DFT results

crystal	functional	remark	result
non-crystalline In-Si-Zn oxide with In, Si and Zn in a 3:1:2 molar ratio	r2SCAN	a learned potential made the glass; not checked against measurements	mean electron effective mass, m_e* 0.265 m_0; high-frequency dielectric constant 3.94; density 5.81 g/cm³
amorphous Ga-Zn-O (Ga:Zn = 1:5)	r2SCAN	a learned potential made the glass; not checked against measurements	mean electron effective mass, m_e* 0.240 m_0